Q: What does DFT-PBEsol give for SnSiO4 (Pnc2, #30) (remark: doubtful: the cell and its end members may not have kept one structure)?
A: The E_mix (ref. SnO2 and SiO2, both Pbcn) is 98.99 meV per atom.